DFT results

compound  space group  case  method  result
monoclinic HfCaSi₂O₇  #5  -  DFT (r2SCAN)  energy above hull 1 meV/atom; cohesive energy 6.80 eV/atom; density 4.74 g/cm³; formation energy with spin-orbit coupling -3.370 eV/atom
CrNbS5  P21/m  at 600 K  r²SCAN+rVV10  median free path (heat carriers) 17 nm; median speed (heat carriers) 2.5 km/s; median lifetime (heat carriers) 6.6 ps